Calculated properties

Within RPBE, CSiO4 (Cmmm, orthorhombic) (remark: doubtful: it includes the strain energy of another functional's geometry) is found to have a ΔEf of -0.58 eV per atom.
Within DFT-LDA, Cr2O5 (Pmmn, orthorhombic) (remark: doubtful: it relaxed to a cell whose proportions differ from the given one's by over 8%) is found to have a ΔEf of -2.18 eV per atom.
Within rVV10, Sn2V2Te5 (P-3m1, trigonal) is found to have a ΔEf of -0.15 eV per atom.
In3P2Sb (P3m1, trigonal) was studied in PBE+D3, where its ΔEf equals -0.17 eV per atom.
K2MnV4O13 (I4mm, tetragonal) was studied in PBE+U, where its ΔEf equals -2.22 eV per atom.
Ba2NiNbO6 (Fm-3m, cubic) was studied in PBE+U, where its ΔEf equals -2.71 eV per atom.
A nanosheet of W2SeTe3 was studied in r²SCAN (remark: doubtful: it includes the strain energy of another functional's geometry), where its ΔEf equals -0.20 eV per atom.
Within GGA-PBE, Ti3Ni3B (Fd-3m, cubic) is found to have a ΔEf of -0.39 eV per atom.